DFT results

Compound	Functional	Result
cubic Cs₂TeBr₆(111) on a hexagonal BN(0001) substrate	r2SCAN+rVV10 with HSE06 band edges	ΔEv (Cs₂TeBr₆ relative to BN) 0.56 eV; ΔEc (Cs₂TeBr₆ relative to BN) -2.52 eV
cubic Si(100) on a tetragonal LaCuOS(102) substrate	r2SCAN+rVV10 with HSE06 band edges	ΔEv (Si relative to LaCuOS) 1.05 eV; ΔEc (Si relative to LaCuOS) -0.69 eV
cubic SrTiO₃(100) on a cubic ZnTe(100) substrate	r2SCAN+rVV10 with HSE06 band edges	ΔEv (SrTiO₃ relative to ZnTe) -2.08 eV; ΔEc (SrTiO₃ relative to ZnTe) -0.78 eV
cubic YNiSb(110) on a cubic GaAs(110) substrate	r2SCAN+rVV10 with HSE06 band edges	ΔEv (YNiSb relative to GaAs) 0.27 eV; ΔEc (YNiSb relative to GaAs) -0.63 eV